Within MACE-MPA-0 (machine-learned potential), CaY2O4 (space group Fd-3m) is found to have an enthalpy of formation of -3.50 eV per atom.
Ag2HgGeTe4 (space group I-4) was studied in rSCAN (remark: doubtful: it includes the strain energy of another functional's geometry), where its enthalpy of formation equals -0.14 eV per atom.
Nb2Co2GaSb (space group I-42d) was studied in SevenNet-l3i5+D3(BJ) (machine-learned potential), where its enthalpy of formation equals -0.30 eV per atom.
AuAsTe (space group P21/c) was studied in PET-MAD-S 1.6 (machine-learned potential), where its enthalpy of formation equals 0.01 eV per atom.
V2CoNi2Si4 (space group P3m1) was studied in BLYP (remark: doubtful: it includes the strain energy of another functional's geometry), where its enthalpy of formation equals -0.06 eV per atom.
Within DFT-PBEsol, Ti2Si3C5 (space group Cm) is found to have an enthalpy of formation of -0.11 eV per atom.
Within mBEEF, Al5P2Sb3 (space group I-4m2) (remark: doubtful: it includes the strain energy of another functional's geometry) is found to have an enthalpy of formation of -0.41 eV per atom.
NaLaSe2 (space group R-3m) was studied in MACE-MPA-0 (machine-learned potential), where its enthalpy of formation equals -1.77 eV per atom.
MgSc4Ag5 (space group P4/mmm) was studied in DFT-HSE06 (remark: doubtful: it includes the strain energy of another functional's geometry), where its enthalpy of formation equals -0.27 eV per atom.
CdSnCl6 (space group R-3) was studied in MACE-MPA-0 (machine-learned potential), where its enthalpy of formation equals -1.05 eV per atom.
Within DFT-r2SCAN, ZnHg3Ge2Te8 (space group C2) is found to have an enthalpy of formation of -0.18 eV per atom.
Within DFT-PBEsol, Zn2C2P3N (space group Cc) is found to have an enthalpy of formation of 0.40 eV per atom.
Within DFT-PBEsol, YGa2AlN4 (space group Pmm2) is found to have an enthalpy of formation of -0.93 eV per atom.
Ru5Rh (space group C2/m) was studied in MACE-MPA-0 (machine-learned potential), where its enthalpy of formation equals 0.00 eV per atom.
Within DFT-r2SCAN, HfCu2Si2 (space group I4/mmm) is found to have an enthalpy of formation of -0.40 eV per atom.
Within DFT-HSE06, ZnCu3S4 (space group P-43m) is found to have an enthalpy of formation of -0.24 eV per atom.
Within GAM, η-Ta2N3 (remark: doubtful: it includes the strain energy of another functional's geometry) is found to have an enthalpy of formation of -0.29 eV per atom.
Within DFT-r2SCAN, TiCo4Ni4 (space group I4/mmm) (remark: doubtful: it includes the strain energy of another functional's geometry) is found to have an enthalpy of formation of -0.10 eV per atom.
CuNb2Se6 (space group C2/m) was studied in HSE06+D3(BJ) (remark: doubtful: it includes the strain energy of another functional's geometry), where its enthalpy of formation equals -0.64 eV per atom.
TaNi7As2 (space group I4/mmm) was studied in DFT-PBEsol, where its enthalpy of formation equals -0.27 eV per atom.
Within r2SCAN+SOC, WCuAl (space group P3112) is found to have an enthalpy of formation of 0.23 eV per atom.
Sb2SeTe2 (space group P2/m) was studied in r2SCAN+D3(BJ)-ATM+SOC (remark: doubtful: it includes the strain energy of another functional's geometry), where its enthalpy of formation equals -0.15 eV per atom.
Within PBEsol+D3(BJ)-ATM, HfTi3Ir2Al16 (space group I4mm) is found to have an enthalpy of formation of -0.47 eV per atom.
Nb2Co2GaAs (space group I-42d) was studied in DFT-HSE06, where its enthalpy of formation equals -0.44 eV per atom.
Within DFT-PBEsol, Y2ScRh3 (space group Cmmm) is found to have an enthalpy of formation of -0.84 eV per atom.
KNaCd2Sb2 (space group P-3m1) was studied in DFT-PBEsol, where its enthalpy of formation equals -0.33 eV per atom.
Hf4CuZn (space group P4/mmm) was studied in TM (remark: doubtful: it includes the strain energy of another functional's geometry), where its enthalpy of formation equals -0.16 eV per atom.
Within optPBE-vdW, a nanosheet of TiSn2TaS8 (space group P2/m) (1 layer thick) is found to have an enthalpy of formation of -0.80 eV per atom.
La4Y4Bi3Sb (space group I4mm) was studied in DFT-PBEsol, where its enthalpy of formation equals -0.78 eV per atom.
CaAuAl (space group P-62m) was studied in DFT (LDA) (remark: doubtful: it includes the strain energy of another functional's geometry), where its enthalpy of formation equals -0.72 eV per atom.
Ta5Tl3 (space group Cmmm) was studied in optB88-vdW (remark: doubtful: it includes the strain energy of another functional's geometry), where its enthalpy of formation equals 0.54 eV per atom.
Within optB88-vdW, tetragonal SrSnO3 (space group I4/mcm) is found to have an enthalpy of formation of -2.45 eV per atom.